Simulation summary

We ran LDA on In2PSb [P-4m2, no. 115] and found that its density is 5.473 g/cm^3, its mean nearest-neighbour (NN) spacing is 2.640 angstrom, its lattice parameter along the a axis is 4.351 angstrom, its c is 12.26 angstrom and its mean distance d_avg of the 4 nearest atoms from the P site is 2.571 angstrom.
When BaCaRu2O6 [I-42m] is calculated with LDA, the density is 6.781 g/cm^3, the mean nearest-neighbour (NN) spacing is 2.057 angstrom, the lattice parameter along the a axis is 5.520 angstrom, the c is 7.642 angstrom and the mean distance d_avg of the 4 nearest atoms from the Ba site is 2.595 angstrom.